First-principles data

1. NbVO5 (space group Pnma): r²SCAN formation energy per atom -2.72 eV per atom
2. cubic Y2O3 (space group Ia-3), Ge on Y's site next to Ge on Y's site: r²SCAN (2+/0) charge transition level above the VBM 2.59 eV, (0/2−) charge transition level above the VBM 3.37 eV
3. Ti₄ZrN (space group C2/c), (201̄) face, outermost layer a half layer of N, subsurface ZrTi₄: r²SCAN workfunction 4.32 eV
4. zinc blende gallium(III) arsenide, silicon-hydrogen pair (Si_Ga–Hᵢ): HSE06 metastable (2+/+) charge transition level above the VBM 0.67 eV, metastable (2+/+) charge transition level below the CBM 0.67 eV
5. BaSi2O2N2 (space group Pbcn), P on Si's site, in the growth that favours it most: r2SCAN with HSE06 band edges ΔHf (EF = E_VBM + Eg/2) -0.23 eV
6. SnCdCu₂Se₂S₂ (space group Fmm2), (010) face, outermost layer CdSnSe₂, subsurface S: r²SCAN workfunction 5.27 eV
7. Zn2SeS (space group P-4m2), F on S's site, in the growth that favours it most: r2SCAN with HSE06 band edges ΔHf (EF = E_VBM + Eg/2) 1.03 eV
8. NiBiTeO₆ (space group P3̄1c), (0001) face, outermost layer a half layer of Bi, subsurface 3 O, from the bulk band edges: r²SCAN EA 4.32 eV